{"compound": "α-Al₂O₃", "space_group": "R3̄c", "system": "copper interstitial, lowest-energy configuration for each charge state", "method": "r2SCAN", "remark": "not checked against measurements", "lowest principal elastic dipole moment at charge +1 and EF = Ev (positive sign: defect expands the lattice) [eV]": 11.5, "intermediate principal value of the force dipole tensor (elastic dipole, positive for dilation of the crystal) in the +1 charge state, EF at the valence band top [eV]": 11.5, "P1 in the +1 charge state for EF = Ev (elastic dipole principal values ordered P1 ≥ P2 ≥ P3, positive for dilatation of the crystal) [eV]": 28.4}
{"compound": "4H-SiC", "space_group": "P6₃mc", "system": "complex of antisite carbon on the silicon sublattice and an oxygen atom occupying a carbon lattice site, lowest-energy configuration for each charge state", "method": "HSE06", "remark": "not checked against measurements", "algebraically smallest eigenvalue of Pij, the elastic dipole tensor, in the 0 charge state (positive if the crystal expands) [eV]": -20.3, "intermediate eigenvalue of the elastic dipole tensor in charge state 0 (positive for lattice expansion) [eV]": -18.9, "maximum eigenvalue of the elastic dipole tensor Pij for q = 0 (positive = expansive) [eV]": 5.3}
{"compound": "α-quartz SiO₂", "system": "complex of a carbon atom occupying a silicon lattice site and a hydrogen interstitial, lowest-energy configuration for each charge state", "method": "DD-r2SCAN", "remark": "not checked against measurements", "lowest principal elastic dipole moment at charge +1 and EF = Ev (positive sign: defect expands the lattice) [eV]": -7.3, "intermediate principal value of the force dipole tensor (elastic dipole, positive for dilation of the crystal) in the +1 charge state, EF at the valence band top [eV]": -6.2, "P1 in the +1 charge state for EF = Ev (elastic dipole principal values ordered P1 ≥ P2 ≥ P3, positive for dilatation of the crystal) [eV]": 2.5}
{"compound": "monoclinic HfO₂", "system": "complex of a carbon atom occupying an oxygen lattice site and a silicon atom occupying a hafnium lattice site, lowest-energy configuration for each charge state", "method": "HSE06", "remark": "the supercell may bias an open shell's anisotropy; not checked against measurements", "lowest principal elastic dipole moment at charge +3 and EF = Ev (positive sign: defect expands the lattice) [eV]": -3.4, "intermediate principal value of the force dipole tensor (elastic dipole, positive for dilation of the crystal) in the +3 charge state, EF at the valence band top [eV]": 1.3, "P1 in the +3 charge state for EF = Ev (elastic dipole principal values ordered P1 ≥ P2 ≥ P3, positive for dilatation of the crystal) [eV]": 8.5}
{"compound": "rutile SnO₂", "system": "complex of a gallium atom occupying a tin lattice site and a vacancy on the oxygen sublattice, lowest-energy configuration for each charge state", "method": "DD-r2SCAN", "remark": "the supercell may bias an open shell's anisotropy; not checked against measurements", "lowest principal elastic dipole moment at charge +2 and EF = Ev (positive sign: defect expands the lattice) [eV]": -19.4, "intermediate principal value of the force dipole tensor (elastic dipole, positive for dilation of the crystal) in the +2 charge state, EF at the valence band top [eV]": -0.8, "P1 in the +2 charge state for EF = Ev (elastic dipole principal values ordered P1 ≥ P2 ≥ P3, positive for dilatation of the crystal) [eV]": 13.0}
{"compound": "diamond cubic Si", "system": "nitrogen-vacancy complex, in the energetically most favorable arrangement on its migration route", "method": "PBEsol", "remark": "the same calculation in r2SCAN missed its lab check", "lowest principal elastic dipole moment at charge -1 and EF = Ev (positive sign: defect expands the lattice) [eV]": -28.4, "intermediate principal value of the force dipole tensor (elastic dipole, positive for dilation of the crystal) in the -1 charge state, EF at the valence band top [eV]": -28.4, "P1 in the -1 charge state for EF = Ev (elastic dipole principal values ordered P1 ≥ P2 ≥ P3, positive for dilatation of the crystal) [eV]": -7.7}
{"compound": "β-Si3N4", "space_group": "P63/m", "system": "Mg on Si's site, in its lowest form at each charge", "method": "DD-r2SCAN", "remark": "the supercell may bias an open shell's anisotropy; not checked against measurements", "algebraically smallest eigenvalue of Pij, the elastic dipole tensor, in the 0 charge state (positive if the crystal expands) [eV]": 10.8, "intermediate eigenvalue of the elastic dipole tensor in charge state 0 (positive for lattice expansion) [eV]": 17.3, "maximum eigenvalue of the elastic dipole tensor Pij for q = 0 (positive = expansive) [eV]": 24.0}
{"compound": "MnP-type NiSi", "space_group": "Pnma", "system": "Ge on Ni's site next to a vacancy of Ni, in the lowest form on its migration path", "method": "PBEsol", "remark": "a rival form or path lies close; not checked against measurements", "lowest eigenvalue of the elastic dipole tensor (positive for lattice expansion) [eV]": 1.2, "median of the three elastic dipole tensor eigenvalues (positive when the crystal tends to expand) [eV]": 2.5, "maximum eigenvalue of the elastic dipole tensor Pij (positive = expansive) [eV]": 6.9}
{"compound": "β-Ga₂O₃", "space_group": "C2/m", "system": "nitrogen interstitial, lowest-energy configuration for each charge state", "method": "DD-r2SCAN", "remark": "the supercell may bias an open shell's anisotropy; not checked against measurements", "algebraically smallest eigenvalue of Pij, the elastic dipole tensor, in the 0 charge state (positive if the crystal expands) [eV]": 7.0, "intermediate eigenvalue of the elastic dipole tensor in charge state 0 (positive for lattice expansion) [eV]": 12.0, "maximum eigenvalue of the elastic dipole tensor Pij for q = 0 (positive = expansive) [eV]": 20.2}
{"compound": "zincblende GaP", "space_group": "F4̄3m", "system": "complex of a nitrogen atom occupying a phosphorus lattice site and a hydrogen interstitial, lowest-energy configuration for each charge state", "method": "DD-r2SCAN", "remark": "not checked against measurements", "algebraically smallest eigenvalue of Pij, the elastic dipole tensor, in the 0 charge state (positive if the crystal expands) [eV]": -8.6, "intermediate eigenvalue of the elastic dipole tensor in charge state 0 (positive for lattice expansion) [eV]": -8.6, "maximum eigenvalue of the elastic dipole tensor Pij for q = 0 (positive = expansive) [eV]": 6.1}
{"compound": "InGaZnO₄ (indium gallium zinc oxide)", "space_group": "P2/m", "system": "sodium interstitial, ordered cation arrangement, most stable configuration along its hopping path", "method": "HSE06", "remark": "a rival form or path lies close; not checked against measurements", "lowest principal elastic dipole moment at charge +1 and EF = Ev (positive sign: defect expands the lattice) [eV]": 8.5, "intermediate principal value of the force dipole tensor (elastic dipole, positive for dilation of the crystal) in the +1 charge state, EF at the valence band top [eV]": 10.1, "P1 in the +1 charge state for EF = Ev (elastic dipole principal values ordered P1 ≥ P2 ≥ P3, positive for dilatation of the crystal) [eV]": 13.4}
{"compound": "HfZrO₄ (hafnium zirconium oxide)", "space_group": "Pc", "system": "complex of a silicon atom occupying a hafnium lattice site and a hydrogen interstitial, ordered alloy, ground-state structure in each charge state", "method": "DD-r2SCAN", "remark": "not checked against measurements", "lowest principal elastic dipole moment at charge -1 and EF = Ev (positive sign: defect expands the lattice) [eV]": 9.2, "intermediate principal value of the force dipole tensor (elastic dipole, positive for dilation of the crystal) in the -1 charge state, EF at the valence band top [eV]": 9.6, "P1 in the -1 charge state for EF = Ev (elastic dipole principal values ordered P1 ≥ P2 ≥ P3, positive for dilatation of the crystal) [eV]": 13.7}
{"compound": "monoclinic ZrO2", "space_group": "P21/c", "system": "Ta on Zr's site next to a vacancy of Zr, in the lowest form on its migration path", "method": "r2SCAN", "remark": "a rival form or path lies close; not checked against measurements", "lowest principal elastic dipole moment at charge -3 and EF = Ev (positive sign: defect expands the lattice) [eV]": -2.5, "intermediate principal value of the force dipole tensor (elastic dipole, positive for dilation of the crystal) in the -3 charge state, EF at the valence band top [eV]": -0.8, "P1 in the -3 charge state for EF = Ev (elastic dipole principal values ordered P1 ≥ P2 ≥ P3, positive for dilatation of the crystal) [eV]": 12.1}
{"compound": "w-AlN", "system": "ruthenium atom occupying an aluminum lattice site, lowest-energy configuration for each charge state", "method": "DD-r2SCAN", "remark": "not checked against measurements", "algebraically smallest eigenvalue of Pij, the elastic dipole tensor, in the 0 charge state (positive if the crystal expands) [eV]": 0.7, "intermediate eigenvalue of the elastic dipole tensor in charge state 0 (positive for lattice expansion) [eV]": 7.0, "maximum eigenvalue of the elastic dipole tensor Pij for q = 0 (positive = expansive) [eV]": 12.7}
{"compound": "zincblende BN", "system": "hydrogen interstitial, lowest-energy configuration for each charge state", "method": "DD-r2SCAN", "remark": "not checked against measurements", "algebraically smallest eigenvalue of Pij, the elastic dipole tensor, in the 0 charge state (positive if the crystal expands) [eV]": 4.3, "intermediate eigenvalue of the elastic dipole tensor in charge state 0 (positive for lattice expansion) [eV]": 4.3, "maximum eigenvalue of the elastic dipole tensor Pij for q = 0 (positive = expansive) [eV]": 30.7}
{"compound": "L12 Al3Sc", "space_group": "Pm-3m", "system": "Ag on Al's site", "method": "PBEsol", "remark": "not checked against measurements", "lowest eigenvalue of the elastic dipole tensor (positive for lattice expansion) [eV]": -0.2, "median of the three elastic dipole tensor eigenvalues (positive when the crystal tends to expand) [eV]": 1.6, "maximum eigenvalue of the elastic dipole tensor Pij (positive = expansive) [eV]": 1.6}